{"compound": "HfNb2C2", "space_group": "Immm", "method": "r²SCAN", "imaginary part of the dielectric constant due to interband transitions at 3 eV": 14, "imaginary part of the dielectric constant due to interband transitions at 5 eV": 12}
{"compound": "Sc2MgAg6", "space_group": "C2/m", "method": "r²SCAN", "scandium electric field gradient (Vzz) [×10²¹ V/m²]": 0.67, "EFG asymmetry parameter η at the Sc site": 0.81, "unsigned quadrupole coupling constant (QCC) of Sc [MHz]": 3.57, "Sc NQR frequency ν_NQR (highest line) [MHz]": 0.711, "magnesium electric field gradient (Vzz) [×10²¹ V/m²]": 0.65, "EFG asymmetry parameter η at the Mg site": 0.20}
{"compound": "MnP-type nickel monosilicide", "space_group": "Pnma", "method": "r²SCAN", "σ_abs/V for a small spherical nanoparticle in water at λ = 400–700 nm [μm²/μm³]": 14, "σ_abs/V for a small spherical nanoparticle in water at λ = 700–1350 nm [μm²/μm³]": 7.5}
{"compound": "Co5RhAl6", "space_group": "Cmmm", "method": "r²SCAN", "slope of ln(magnetic moment) vs. ln(volume)": 4.93, "bulk modulus under hydrostatic loading [GPa]": 176}